Computed values

Sr5N2S2 (space group C2/m, monoclinic) was studied in SG4, where its E_form equals -1.15 eV atom⁻¹.
Within HSE, a Br_Te center in a sheet of TaWS3Te (1 in 6) is found to have a density of states within about 0.4 eV of the Fermi energy of 0.291 states/eV per atom.
Within OFR2, RhNiZn2 (space group Fm-3m, cubic) is found to have a density of states within about 0.4 eV of the Fermi energy of 0.404 states/eV per atom.
Within r²SCAN, a (010) slab of KNa2P (space group Pmmn, orthorhombic) (9.6 Å film) is found to have an ionisation energy of 2.64 eV.
Within GGA-PBEsol, a Sn_Ta center in Zr2TaRh (space group P4/mmm, tetragonal) (1 in 8) is found to have a substitution energy E_sub of -1.11 eV.
K2TlVSe4 (space group I-42m) was studied in AM05 (remark: doubtful: it includes the strain energy of another functional's geometry), where its E_form equals -0.91 eV atom⁻¹.
The (100) surface of AuAl (space group Pnma) (9.3 Å film) was studied in DFT-LDA, where its E_vac − EF equals 4.42 eV.
A V_In^{0} center (next to 2 N) in In4NAs3 (space group Amm2, orthorhombic) (32-atom cell, from the pure elements) was studied in PET-OMAD-S (machine-learned potential), where its ΔEf equals 2.45 eV.
Within HISS, a (001) slab of strontium molybdate (SrMoO4) (space group P21/c, monoclinic) (3.5 Å film) is found to have a computed E_gap of 6.75 eV.
A (100)-cut slab of CaCuAl (about 14 Å thick (on the ordered crystal's own axes), with Zn for the outermost Cu) was studied in GGA-PBEsol, where its E_vac − EF equals 4.00 eV.
Sr2SeBr2 (space group R-3m, rhombohedral) was studied in PBEsol+D3(BJ)+SOC, where its direction-averaged hole mass mh (harmonic mean) equals 0.885 m_e.
Within r²SCAN, Sc2Ag3 (space group I4/mmm) is found to have an a-axis length of 3.496 Å, a unit-cell parameter c of 15.67 Å, a ρ of 7.173 g cm⁻³, an average nearest-neighbor distance of 2.908 Å and a shortest interatomic distance of 2.883 Å.
Within MS-PBEl, a (110) slab of gallium tantalate (GaTaO4) (space group C2/m, monoclinic) (7.2 Å film) is found to have a CBM depth below vacuum of 2.94 eV.
Within r²SCAN, a Ga_N center in pyrite-type platinum pernitride (1 in 16) is found to have a substitution energy E_sub of 3.51 eV.
Within HSE, a (11-20) slab of Fe3Ga2 (space group R-3m, rhombohedral) (6.1 Å film) (remark: doubtful: the cells may be in different spin or electronic states, so their differences needn't come from the stated change) is found to have a magnetic moment per atom of 1.67 Bohr magnetons per atom.
Within r²SCAN, the (11-20) surface of RuPtAl4 (space group R-3m) (6.2 Å film) is found to have a density of states within about 0.2 eV of the Fermi energy of 0.458 states/eV per atom.
A V_F^{0} center (3-fold site) in AgNi2GaF8 (space group Cmmm, orthorhombic) (24-atom cell) was studied in r2SCAN+rVV10, where its total spin moment per cell equals 7 μ_B and its maximum spin magnetic moment on a single atom equals 1.732 μ_B.
The (100) surface of Ti4NbGa3 (space group I4/mmm) (6.5 Å film) was studied in r²SCAN, where its density of states within about 0.2 eV of the Fermi energy equals 1.012 states/eV per atom.
Within r²SCAN, a S_P center in PdWP2 (space group P63/mmc, hexagonal) (1 in 16) is found to have a density of states within about 0.4 eV of the Fermi energy of 0.269 states/eV per atom.
Measurements on MgTiO3 (R-3) find a formation enthalpy of -1576.2 kJ/mol. Within BEEF-vdW, orthorhombic perovskite magnesium titanate is found to have an E_form of -2.95 eV atom⁻¹.
Within DD-r2SCANH, In3Ga2PAs4 (space group Cm, monoclinic) is found to have a computed largest energy gap near the Fermi level of 0.926 eV and a computed occupied-unoccupied gap of 0.926 eV.
In5PAs4 (space group Imm2, orthorhombic) was studied in GGA-PBEsol, where its E_form equals -0.21 eV atom⁻¹.
A V_N^{0} center in Ba3RuN3 (space group P63/m, hexagonal) (28-atom cell, from the pure elements) was studied in MACE-MPA-0 (machine-learned potential), where its ΔEf equals 1.48 eV.
A V_B^{0} center in YNi5B2 (space group Immm, orthorhombic) (32-atom cell) was studied in r2SCAN+SOC, where its density of states within about 0.4 eV of the Fermi energy equals 0.560 states/eV per atom.
SrRu2GeP (space group I4mm, tetragonal) was studied in r2SCAN+rVV10, where its density of states within about 0.4 eV of the Fermi energy equals 0.429 states/eV per atom.
ZrSnS2Se2 (space group Pmn21, orthorhombic) was studied in rVV10, where its a-axis length equals 3.784 Å, its unit-cell edge length b equals 6.758 Å, its unit-cell parameter c equals 11.91 Å, its ρ equals 4.710 g cm⁻³, its average nearest-neighbor distance equals 2.648 Å and its average interlayer spacing equals 5.957 Å.
Te substituting for Br (3-fold site) in Li2CaBr4 (space group C2/m) (1 in 20) was studied in r2SCAN+D3(BJ)-ATM, where its total spin moment per cell equals 1 μ_B and its maximum spin magnetic moment on a single atom equals 0.488 μ_B.
An In_Sn center (site 1 of 3) in Ir5Sn7 (space group I4mm, tetragonal) (1 in 21) was studied in HSE, where its substitution energy E_sub equals 0.40 eV.
Within GGA-PBEsol, a Cd_Sc center in ScCu2InO4 (space group C2/m, monoclinic) (1 in 4) is found to have a total spin moment per cell of 1 μ_B and a maximum spin magnetic moment on a single atom of 0.129 μ_B.
A Mo_In center in zinc-blende indium arsenide (space group F-43m, cubic) (1 in 16) was studied in vdW-DF3-opt1 (remark: doubtful: it includes the strain energy of another functional's geometry), where its substitution energy E_sub equals 2.33 eV.
The (110) surface of CoPt2 (space group I41/amd) (5.4 Å film) was studied in GGA-PBEsol, where its average nearest-neighbor distance equals 2.502 Å, its geometric slab thickness excluding atomic radii equals 3.747 Å and its shortest interatomic distance equals 2.469 Å.
SnBGe10 (space group P1, triclinic) (far pair) was studied in r²SCAN (remark: doubtful), where its pair interaction energy (negative = attractive) equals 0.090 eV.